First-principles data

* LiSc2Hf4Hg2B12 [P-3m1]: r²SCAN volume 11.5 Å³/atom